Crystal	Symmetry	System	Theory	Remark	Result
Ba3Hg10In	Immm	r2SCAN structure, axes a < b < c	LAK + Boltzmann transport with a constant mean free path	the same calculation in r2SCAN missed its lab check	apparent carrier concentration from the magnitude of the mean Hall coefficient at 295 K 2.85 ×10²² cm⁻³; Hall mobility at 295 K divided by the mean free path in nm 0.756 cm²/(V s)
SrAu2Sn2	P4/nmm	r2SCAN structure	r²SCAN with spin–orbit coupling + Boltzmann transport with a constant mean free path	the same calculation in r2SCAN missed its lab check	apparent carrier concentration from the magnitude of the mean Hall coefficient at 295 K 2.57 ×10²² cm⁻³; Hall mobility at 295 K divided by the mean free path in nm 1.47 cm²/(V s)
iridium copper boride (IrCuB)	Fdd2	r2SCAN structure, axes c < a < b	r²SCAN with spin–orbit coupling + Boltzmann transport with a constant mean free path	the same calculation in r2SCAN missed its lab check	apparent carrier concentration from the magnitude of the mean Hall coefficient at 295 K 3.58 ×10²² cm⁻³; Hall mobility at 295 K divided by the mean free path in nm 0.475 cm²/(V s)
lanthanum iridium arsenide (LaIrAs)	I41md	r2SCAN structure	r²SCAN + Boltzmann transport with a constant mean free path	this method missed its lab check	apparent carrier concentration from the magnitude of the mean Hall coefficient at 295 K 2.41 ×10²² cm⁻³; Hall mobility at 295 K divided by the mean free path in nm 1.19 cm²/(V s)
Ti2Cd intermetallic	I4/mmm	r2SCAN structure	PBEsol + Boltzmann transport with a constant mean free path	the same calculation in r2SCAN missed its lab check	apparent carrier concentration from the magnitude of the mean Hall coefficient at 295 K 2.29 ×10²² cm⁻³; Hall mobility at 295 K divided by the mean free path in nm 1.52 cm²/(V s)
MgZn2-type CsNa2	-	r2SCAN structure	r²SCAN + Boltzmann transport with a constant mean free path	this method missed its lab check	apparent carrier concentration from the magnitude of the mean Hall coefficient at 295 K 0.976 ×10²² cm⁻³; Hall mobility at 295 K divided by the mean free path in nm 1.77 cm²/(V s)
hafnium iodide (HfI3)	P63/mcm	r2SCAN structure	r²SCAN + Boltzmann transport with a constant mean free path	this method missed its lab check; without dispersion, so weakly bound layers or chains may lie too far apart; so anisotropic that a polycrystal's value can lie far from the mean	apparent carrier concentration from the magnitude of the mean Hall coefficient at 295 K 0.0635 ×10²² cm⁻³
Ta4AlC3	P63/mmc	r2SCAN structure	LAK + Boltzmann transport with a constant mean free path	the same calculation in r2SCAN missed its lab check	apparent carrier concentration from the magnitude of the mean Hall coefficient at 295 K 1.18 ×10²² cm⁻³; Hall mobility at 295 K divided by the mean free path in nm 3.25 cm²/(V s)